Simulation summary

1. WCo3In2 in P4/mmm: PBEsol (remark: without LO-TO splitting) ω_max(Γ) 239 cm-1
2. bcc vanadium: r2SCAN (remark: doubtful) resistivity ρ at 300 K 30.6 micro-ohm cm; vs measured: resistivity = 19.7 μΩ cm (293 K)
3. tetragonal Sn3AuNi4 in P4/mmm: HSE06 density of electronic states g(E) within roughly 0.2 eV on either side of the Fermi level 0.292 states/eV per atom
4. rhombohedral IrAgS2 in R3m: PBEsol (remark: doubtful: the gap is so narrow that the bands may be inverted) directionally averaged hole effective mass (harmonic mean) 1.005 mₑ